Calculated properties

| Compound | Symmetry | Method | Result |
|---|---|---|---|
| monoclinic BiLaCl₆ | C2/m | r2SCAN+rVV10 | mean electron mass 2.40 electron masses |
| triclinic C₁₈H₁₀Cl₂N₂O₂ | P1̄ | r2SCAN+rVV10 | hole mass (at 20° from the normal to the ac plane) 1.7 m_e; hole mass (at 12° from a) 3.2 m_e; hole mass (at 6° from the normal to the ab plane) 8.1 m_e |